Calculations on Ga2AlBN4 in Cm, No. 8 with rVV10 yield an average volume per atom of 13.3 Å³/atom.
Calculations on InGaSTe in Pmn21 (+1.5% uniaxial strain along [100]) with DFT-PBEsol yield a CBM effective mass of 0.23 m₀.
Calculations on NiAs in F-43m, No. 216 with PET-OMat-S (machine-learned potential) yield a ΔEf of 0.05 eV/atom. When NiAs (hexagonal, P63/mmc) is measured, the formation enthalpy is -72 kJ/mol, or -0.373 eV/atom (298 K).
Calculations on Pb2TiMnO6 in P4/mmm, No. 123 (+2% biaxial strain in the (001) plane) with DFT-r2SCAN yield an average DOS within approximately ±0.2 eV of the Fermi level of 0.187 states/eV per atom, a near-EF spin polarization of 65.97 % and a largest atomic spin magnetic moment of 2.971 Bohr magnetons.
With GFN1-xTB (tight binding), we obtain for h-BN in P63/mmc, No. 194 a CBM effective mass of 0.71 m₀.
With SevenNet-0 (machine-learned potential), we obtain for Ga3AlAs4 in P3m1 (+1% biaxial strain in the (0001) plane) a strain energy Es of 1.751 meV atom⁻¹ and an average in-plane normal stress (+ tensile, − compressive) of 1.159 GPa.
With PET-OMat-S (machine-learned potential), we obtain for RuCoNi2Si8 in P4mm (-4.5% biaxial strain in the (100) plane) an average volume per atom of 13.1 Å³/atom.
With PBE+D3(BJ), we obtain for WMo3S4Se4 in P3m1, No. 156 (+1.5% uniaxial strain along [11-20]) a mean ε_trans of -0.277 %.
With DFT-PBEsol, we obtain for Ga2Al4As3Sb3 in Cm, No. 8 (+1.5% biaxial strain in the (100) plane, other dimensions held) (remark: doubtful: the gap is so narrow that the bands may be inverted) a CBM effective mass of 0.05 m₀.
With revPBE, we obtain for SbFe3O6 in R3, No. 146 an average DOS within approximately ±0.2 eV of the Fermi level of 0.743 states/eV per atom, a near-EF spin polarization of -19.88 % and a largest atomic spin magnetic moment of 3.506 Bohr magnetons.
With LAK, we obtain for Ti4VC5 in R-3m, No. 166 an average DOS within approximately ±0.2 eV of the Fermi level of 0.235 states/eV per atom.
Calculations on PtCo3Si4 in Amm2, No. 38 (+1.5% biaxial strain in the (010) plane, other dimensions held) with DFT-PBE yield an average DOS within approximately ±0.2 eV of the Fermi level of 0.467 states/eV per atom, a near-EF spin polarization of -36.37 % and a largest atomic spin magnetic moment of 0.612 Bohr magnetons.
Calculations on BeCuO2 in I-42d, No. 122 with vdW-DF-cx (remark: doubtful) yield an average DOS within approximately ±0.2 eV of the Fermi level of 0.399 states/eV per atom and a near-EF spin polarization of -64.71 %.
With PET-OMat-S (machine-learned potential), we obtain for Cu2CdTiTe4 in I-42m, No. 121 a softest optical mode frequency at q = 0 (negative if unstable) of 41.83 cm-1.
With DFT-PBE, we obtain for Fe9Pt2Pd in P4/mmm, No. 123 a magnetic moment of 2.11 μB per atom.
Calculations on Pt2Cu3Al5 in P4/mmm, No. 123 (-0.75% biaxial strain in the (001) plane) with DFT-r2SCAN yield an average volume per atom of 13.5 Å³/atom.
Calculations on ZrBr4 in P2/c, No. 13 with rev-vdW-DF2 (remark: doubtful) yield a hole eff. mass (directional harmonic avg.) of 1.133 m₀.
With DFT-r2SCAN, we obtain for ErNbMo2 in P2/m, No. 10 a magnetic moment of 0.77 μB per atom.
With DFT-r2SCAN, we obtain for Sn3Zn2CdS3Se3 in P31m, No. 157 a ΔEf of -0.49 eV/atom.
With rSCAN, we obtain for ordered InTe0.5Se0.5 in P63mc, No. 186 a calculated minimum direct band gap of 0.543 eV.
With PW91, we obtain for Zr2P2S in P63/mmc, No. 194 a calculated band gap Eg of 0.00 eV.
With DFT-PBEsol, we obtain for ordered BaSi1.5Ge0.5 in Imm2, No. 44 an average DOS within approximately ±0.2 eV of the Fermi level of 0.316 states/eV per atom.
With MACE-MPA-0 (machine-learned potential), we obtain for LaPb2TaO6 in C2/m, No. 12 an average volume per atom of 15.8 Å³/atom.
With DFT-PBEsol, we obtain for CaTeO4 in P6222 a calculated minimum direct band gap of 2.424 eV.